Calculations on YMnSi (P4/nmm) with PBEsol yield a mean atomic volume of 17.7 Å^3/atom.